First-principles data

* low-density a-InGaZnO4 model with ρ = 4.75 g·cm⁻³, Ga atom (bonded to 4 O; 3.24 Å from the defect) at an O vacancy holding one H (charge +1; as H on metal; the missing O was bonded to 2 In, 1 Ga and 1 Zn; nearest metals Zn at 2.1 Å, Ga at 2.2 Å, In at 2.6 Å, In at 2.7 Å and Ga at 3.3 Å): r²SCAN (remark: such values missed their lab check; a learned potential made the glass) C_Q(⁷¹Ga) -17.8 MHz, electric-field-gradient (EFG) asymmetry η 0.31